DFT results

Q: What does GFN1-xTB (tight binding) give for AgCuCl2 [R3m] (at 6 GPa)?
A: The volume per atom is 21 Å3/atom.